Computed values

## CaFe(CO3)2 (space group P-1)
r2SCAN+U results
cell volume per atom: 11.0 Å^3/atom

## lithium nickel hydride (LiNiH3) (space group Pm-3m)
r2SCAN results
cell volume per atom: 6.6 Å^3/atom

## vanadium manganese boride (VMnB2) (space group Amm2)
the RPA on formation and cohesion (on r2SCAN's orbitals) results
remark: from α-Mn
compound formation energy from RPA total energies: -0.59 eV/atom

## bismuth sesquioxide (space group I-43d)
DD-r2SCANH with spin-orbit coupling results
computed band gap E_g: 4.60 eV
lab value: Bi2O3 (P21/c): band gap = 2.8 eV (approximate)

## strontium yttrium chromium oxide (Sr2YCrO5) (space group P-421m)
r2SCAN+U results
largest local moment: 2.30 Bohr magnetons
J_s: 0.00 T
energy advantage of parallel spin alignment over the best alternative arrangement: -51.1 meV per magnetic atom

## low-temperature tetragonal La2NiO4(111) surface
r2SCAN+U results
E_surf: 1.07 J/m2

## lithium magnesium hydride (LiMgH3) (space group R-3)
r2SCAN results
cell volume per atom: 9.6 Å^3/atom

## thulium(II) telluride (space group P63/mmc)
r2SCAN results
remark: 4f moments left out
magnetic moment per atom: 0.00 μB/atom

## CuInGe2P4 (space group Pc)
r2SCAN+rVV10 results
magnetic moment per atom: 0.00 μB/atom

## Be2O(NO3)2 (space group Pa-3)
HSE06 results
cell volume per atom: 10.0 Å^3/atom

## magnesium nickel oxide (MgNiO2) (space group R-3m)
r2SCAN+U results
modulus of elasticity in shear: 121 GPa
Young's modulus E: 300 GPa

## titanium niobium oxide (TiNb2O5) (space group P-1)
r2SCAN+U results
calculated density: 5.54 g/cc

## BiMnO(BO3) (space group Pnma)
r2SCAN+U results
B_0: 63 GPa

## Ti2SeS2 (space group I4/mmm)
r2SCAN+rVV10 results
magnetic moment per atom: 0.00 μB/atom

## barium metasilicate (space group Pbcm)
r2SCAN results
calculated density: 4.89 g/cc
cohesive energy: 6.23 eV/atom
lab value: BaSiO3 (orthorhombic, P212121): density = 4.399 g/cm³ (298 K)

## indium chromium bromide (InCrBr7) (space group P-1)
r2SCAN+U+rVV10 results
cell volume per atom: 32.1 Å^3/atom

## strontium calcium manganese oxide (Sr3Ca5Mn8O24) (space group Pmc21)
r2SCAN+U results
largest local moment: 2.54 Bohr magnetons
J_s: 0.00 T
energy advantage of parallel spin alignment over the best alternative arrangement: -35 meV per magnetic atom

## copper cobalt chromium telluride (CuCoCr3Te6) (space group P312)
r2SCAN with spin-orbit coupling, self-consistent results
K (self-consistent r2SCAN+SOC): 1.94 MJ/m³
magnetocrystalline anisotropy energy (MAE) per magnetic atom from self-consistent r²SCAN calculations: 0.762 meV

## intermetallic Ti4MoNi3 (space group Cmmm)
r2SCAN results
calculated density: 6.89 g/cc
cohesive energy: 5.09 eV/atom
density of states at the Fermi level: 0.881 per eV per atom

## copper monoxide (space group P42/mmc)
r2SCAN+U+rVV10 results
remark: not an altermagnet
maximum spin polarization of the current over all directions: 0.00 %
maximum altermagnetic spin splitting: 0.00 eV
mean altermagnetic band splitting: 0.000 eV

## mercury nickel oxide (HgNi3O4) (space group R-3m)
r2SCAN+U results
cell volume per atom: 10.3 Å^3/atom

## MgSe (space group P4/nmm), no spin
r2SCAN results
cell volume per atom: 24.9 Å^3/atom

## Sc2Si2N4Se (space group P-3)
r2SCAN+rVV10 results
computed band gap E_g: 2.31 eV

## intermetallic Mn3Zn2Ga(10-11) surface (space group P-3m1)
r2SCAN results
remark: perhaps lowered by a distortion
E_surf: 1.45 J/m2

## dhcp lanthanum metal (space group P63/mmc)
r2SCAN results
calculated density: 6.19 g/cc
decomposition energy (negative if stable): 0 meV atom⁻¹
cohesive energy: 3.93 eV/atom
density of states at the Fermi level: 1.63 per eV per atom
lab value: density = 6.17 g/cm³ (hexagonal close-packed, 293 K), cohesive energy = 103 kcal/mol, or 4.467 eV per atom

## AgCuZnGeTe4(103) surface (space group I-4)
r2SCAN+rVV10 results
E_surf: 0.48 J/m2

## potassium copper sulfide (KCuS) (space group Pnma)
r2SCAN+rVV10 results
magnetic moment per atom: 0.00 μB/atom

## magnesium gallium chloride (MgGaCl3) (space group R-3c), (10-10) surface
r2SCAN results
E_surf: 0.19 J/m2

## iron hafnium fluoride (FeHfF6) (space group Immm)
r2SCAN+U results
cell volume per atom: 16.8 Å^3/atom

## intermetallic CaNdNi6 (space group P4/mmm)
r2SCAN results
cell volume per atom: 16.0 Å^3/atom

## intermetallic ErMnGa (space group Pnma)
r2SCAN results
calculated density: 8.14 g/cc
decomposition energy (negative if stable): 13 meV atom⁻¹
density of states at the Fermi level: 0.32 per eV per atom

## Cs4SiBr3 (space group I-43m)
r2SCAN results
modulus of elasticity in shear: 4 GPa
Young's modulus E: 10 GPa